Computed values

At the WC level, Li<sub>2</sub>MnFeAs<sub>2</sub>O<sub>8</sub> in Pmc2<sub>1</sub> (remark: not the ground state; doubtful: it includes the strain energy of another functional's geometry) shows an energy of mixing from LiMnAsO4 and LiFeAsO4 in the Pnma structure of 3.156 meV/atom.